the reaction cyclo[CCCH2CH2CCCH2CH2]* + O* → cyclo[CCCH2CH2CCCH2CH]* + OH* on Ir(100); r²SCAN+rVV10//rev-vdW-DF2 (remark: the same calculation in rev-vdW-DF2 missed its lab check); activation barrier with respect to the separately adsorbed reactants: 1.10 eV